Simulation summary

PBEsol+D3(BJ) run on rhombohedral Hg₂SeTe in R3m, +1.5% (112̄0) biaxial strain finished: computed band gap = 0.00 eV
DFT-PBEsol run on tetragonal NaLiSrSiO₄ in I4̄ (remark: without LO-TO splitting) finished: maximum zone-center phonon frequency (no LO-TO splitting) = 853 cm⁻¹